crystal & space group & case & method & remark & defect formation energy [eV] \\
\hline
TaPd6Bi & P4/mmm & neutral Pd vacancy (next to 8 Pd and 4 Ta), 32-atom cell, from the pure elements & LDA & doubtful: it includes the strain energy of another functional's geometry & 2.32 \\
RhIr$_3$La$_2$Ge$_4$ & P$\bar{4}$m2, No. 115 & neutral interstitial hydrogen (H$_\text{i}$), 30 atoms per supercell, pure elements as reference & HSE06 & doubtful: it includes the strain energy of another functional's geometry & 0.32 \\
BiMnMg$_{14}$ & P$\bar{6}$m2, No. 187 & neutral manganese-on-magnesium antisite defect (MnMg) (next to 12 Mg), 32 atoms per supercell, pure elements as reference & r2SCAN & - & 0.19 \\
ZnBeTe$_2$ & P$\bar{4}$m2, No. 115 & neutral interstitial hydrogen (H$_\text{i}$), 32 atoms per supercell, pure elements as reference & PBEsol+D3(BJ) & doubtful: it includes the strain energy of another functional's geometry & 1.56 \\
CrMoC$_2$ & P$\bar{3}$m1, No. 164 & neutral chromium-site vacancy (VCr) (site 2 of 2), 32 atoms per supercell, pure elements as reference & MACE-MPA-0 (machine-learned potential) & - & 3.37 \\
ZrHf$_3$C$_4$ & P4/mmm, No. 123 & neutral carbon-site vacancy (VC) (next to 5 Hf and 1 Zr), 32 atoms per supercell, pure elements as reference & PET-MAD-S 1.6 (machine-learned potential) & - & 1.45 \\
In$_4$Ir$_4$Ba$_3$ & I$\bar{4}$2m, No. 121 & neutral barium-site vacancy (VBa), 33 atoms per supercell, pure elements as reference & PET-OMat-S (machine-learned potential) & - & 2.08 \\
AlIn$_3$As$_4$ & R$\bar{3}$m, No. 166 & neutral arsenic-site vacancy (VAs) (next to 3 Al and 3 In), 32 atoms per supercell, pure elements as reference & PET-OMAD-S (machine-learned potential) & - & 0.69 \\
Al$_3$Ga$_4$InN$_8$ & Cm, No. 8 & neutral aluminum-on-gallium antisite defect (AlGa) (site 4 of 4), 32 atoms per supercell, pure elements as reference & optB88-vdW & doubtful: it includes the strain energy of another functional's geometry & -2.21 \\
Ni$_5$Pt$_7$ & P2/m, No. 10 & neutral platinum-site vacancy (VPt) (next to 2 Ni and 10 Pt), 24-atom supercell, Pt-rich conditions & PET-OMat-S (machine-learned potential) & - & 1.03 \\
Al$_2$Mo$_4$WTa & R$\bar{3}$m, No. 166 & neutral aluminum-site vacancy (VAl), 32 atoms per supercell, pure elements as reference & HSE06 & doubtful: it includes the strain energy of another functional's geometry & 1.26 \\
B2 UAs & - & neutral uranium-site vacancy (VU), 32-atom supercell, As-rich conditions & r2SCAN & - & -0.38 \\
tetragonal CsO$_2$ & I4/mmm, No. 139 & neutral oxygen-site vacancy (VO), 24-atom supercell, Cs-rich conditions & SevenNet-0 (machine-learned potential) & - & 0.18 \\
RbLaS2 & R-3m & neutral S vacancy, 28-atom cell, from the pure elements & PBEsol & - & 4.70 \\
Mg5Ag2Zn & Pbam & neutral Zn vacancy, 32-atom cell, from the pure elements & LDA & doubtful: it includes the strain energy of another functional's geometry & 0.26 \\
AgAu$_2$Te$_4$ & C2/c, No. 15 & neutral gold interstitial (Au$_\text{i}$), 28 atoms per supercell, pure elements as reference & r2SCAN+D3(BJ) & doubtful: it includes the strain energy of another functional's geometry & 0.01 \\
In$_5$As$_2$Sb$_3$ & Cm, No. 8 & neutral interstitial oxygen (O$_\text{i}$), 30 atoms per supercell, pure elements as reference & r2SCAN & - & -0.97 \\
Nb$_4$B$_2$SnGe & P$\bar{6}$m2, No. 187 & neutral interstitial oxygen (O$_\text{i}$), 32 atoms per supercell, pure elements as reference & MACE-MPA-0 (machine-learned potential) & - & -1.12 \\
GaAg$_{14}$Ge & Amm2, No. 38 & neutral gallium interstitial (Ga$_\text{i}$), 32 atoms per supercell, pure elements as reference & MACE-MPA-0 (machine-learned potential) & - & 1.41 \\
Pd$_4$Ca$_3$Sr & P4/mmm, No. 123 & neutral calcium interstitial (Ca$_\text{i}$), 32 atoms per supercell, pure elements as reference & PET-MAD-S 1.6 (machine-learned potential) & - & 2.33 \\
TiLiRb$_2$Cl$_6$ & P$\bar{3}$m1, No. 164 & neutral rubidium interstitial (Rb$_\text{i}$), 30 atoms per supercell, pure elements as reference & PBEsol & - & 0.06 \\
SnGeTe2 & Cm & neutral Te vacancy (site 6 of 8), 48-atom cell, from the pure elements & rev-vdW-DF2 & doubtful: it includes the strain energy of another functional's geometry & 2.47 \\
Ga$_7$P$_3$AsSb$_3$ & Cm, No. 8 & neutral gallium-site vacancy (VGa) (site 7 of 7), 42 atoms per supercell, pure elements as reference & HSE06 & doubtful: it includes the strain energy of another functional's geometry & 2.83 \\
Cu$_4$PdPt$_4$ & I4/mmm, No. 139 & neutral copper-site vacancy (VCu), 27 atoms per supercell, pure elements as reference & r2SCAN & - & 1.37 \\